Computed values

Q: What does r2SCAN meta-GGA give for a Zn dopant on an Al site (ZnAl) (next to 6 Al, 2 Nb, 2 Ti and 2 W) in TiNbWAl5 (P4/mmm, No. 123) (1 in 20)?
A: The substitution energy is 0.21 eV.

Q: What does MS1 give for a Bi dopant on a Te site (BiTe) (site 1 of 2) in ordered BeSe0.25Te0.75 (P-4m2, No. 115) (1 in 24) (remark: doubtful: it includes the strain energy of another functional's geometry)?
A: The substitution energy is 2.74 eV.

Q: What does BLYP give for Rb substituting for Ba in BaCa2Au2 (Cmc21) (1 in 6) (remark: doubtful: it includes the strain energy of another functional's geometry)?
A: The substitution energy is 0.67 eV.

Task: estimate the HSE06 hybrid DFT result for a Si dopant on a Tl site (SiTl) in KTlTe5 (Cm, No. 8) (1 in 4).
Answer: substitution energy 1.82 eV

Q: What does DFT-LDA give for a Pb dopant on a Sb site (PbSb) in Cs3SbTe3 (R3m, No. 160) (1 in 4) (remark: doubtful: it includes the strain energy of another functional's geometry)?
A: The substitution energy is 0.53 eV.

Task: estimate the DFT (PBEsol) result for a Ti dopant on a Ta site (TiTa) (next to 6 Al and 6 Ta) in Ta2Al (I4_1/amd, No. 141) (1 in 16).
Answer: substitution energy -0.36 eV

Q: What does MACE-MPA-0 (machine-learned potential) give for a Se dopant on an As site (SeAs) (site 2 of 5) in InAl5As5Sb (Pm, No. 6) (1 in 20)?
A: The substitution energy is -0.38 eV.

Q: What does r2SCAN meta-GGA give for a Ge dopant on a P site (GeP) (site 1 of 2) in Al5P2As2Sb (Cm, No. 8) (1 in 10)?
A: The substitution energy is 2.17 eV.

Task: estimate the HSE06 hybrid DFT result for substitutional Pb (PbTi) (14-fold site) in ω-Ti (1 in 36) (remark: doubtful: it includes the strain energy of another functional's geometry).
Answer: substitution energy 0.17 eV

Task: estimate the DFT (PBEsol) result for Cu substituting for Fe in SrFe2In3 (Cmcm) (1 in 8) (remark: not the ground state).
Answer: substitution energy -0.52 eV

Q: What does BEEF-vdW give for a Zn dopant on a Hg site (ZnHg) in CdHg2S3 (C2, No. 5) (1 in 8)?
A: The substitution energy is -0.95 eV.

Q: What does r2SCAN meta-GGA give for a Zr dopant on a Sc site (ZrSc) (site 2 of 3) in Sc3InAl2N6 (Pm, No. 6) (1 in 6)?
A: The substitution energy is 1.13 eV.

Task: estimate the AM05 result for a Se dopant on a S site (SeS) (next to 1 Ge) in Ag2GeS3 (Cmc2_1, No. 36) (1 in 24) (remark: doubtful: it includes the strain energy of another functional's geometry).
Answer: substitution energy 0.08 eV

Task: estimate the r2SCAN meta-GGA result for B substituting for Al (site 3 of 5) in InGa2Al5P8 (Pm) (1 in 10).
Answer: substitution energy 1.98 eV

Task: estimate the r2SCAN meta-GGA result for a Cd dopant on a Ga site (CdGa) in chalcopyrite AgGaSe2 (1 in 10).
Answer: substitution energy 0.94 eV

Task: estimate the HSE06 hybrid DFT result for Cu substituting for Zn in a sheet of SnZnS2 (1 in 8).
Answer: substitution energy 1.56 eV